Simulation summary

r²SCAN predicts that Mg3PdGa2Al3 [P-62m] has an electronic DOS in a window of about ±0.2 eV centered on the Fermi energy of 0.339 states/eV per atom.
HSE gives Cu2GeS3 [Imm2] an electronic DOS in a window of about ±0.4 eV centered on the Fermi energy of 0.015 states/eV per atom.
r2SCAN+SOC predicts that neutral V_La in LaScPd6 [P4/mmm] (relative to the pure elements, supercell of 32 atoms) has an E_f of 4.8 eV.
GGA-PBEsol gives a neutral Se vacancy in Y8GeSe3S3 [R-3m] (30-atom cell) an electronic DOS in a window of about ±0.4 eV centered on the Fermi energy of 0.446 states/eV per atom.
PBEsol+DMFT predicts that neutral V_Mn in a sheet of MnAsS4 (36 atoms per supercell) has a largest lasting magnetic moment of any d shell in the paramagnetic regime of 2.675 μB and an instantaneous d-shell moment (maximum over sites) of 3.008 μB.
GGA-PBEsol gives Cd2OS(110) surface [I-42d] (3.9 Å thick film) (remark: doubtful: this method may have relaxed the cell to another structure than the given one) a γ_surf of 0.4 J/m^2.
GGA-PBEsol gives Te substituting for P in ZnSiPAs [I212121] (1 in 8) an energy of substitution of 1.5 eV.
MS0 gives K2Na2HgAs2(11-20) surface [R-3m] (13.3 Å thick film) a VBM depth below vacuum of 3.3 eV.
GGA-PBEsol predicts that neutral V_Se (next to 3 Mg and 1 Mn) in BaMg2MnSe4 [Cmcm] (32 atoms per supercell) (remark: doubtful: it relaxed to a cell whose proportions differ from the given one's by over 8%) has a net spin magnetization integrated over the cell of 0.000 μB and a largest local magnetic moment (spin contribution) of 4.216 μB.
DFT-LDA predicts that a neutral S vacancy (next to 1 Hg, 2 Mg and 1 Zn) in Mg2HgZn3S6 [Cm] (36-atom cell, from the pure elements) (remark: doubtful: it includes the strain energy of another functional's geometry) has an E_f of 2.8 eV.
MACE-MPA-0 (machine-learned potential) predicts that Sb substituting for Se in SnGeSeTe [Cm] (1 in 9) (remark: doubtful) has an energy of substitution of 1.0 eV.
GGA-PBEsol gives Heusler VRu2Ga(110) surface (6.3 Å thick film) an electronic DOS in a window of about ±0.2 eV centered on the Fermi energy of 0.927 states/eV per atom.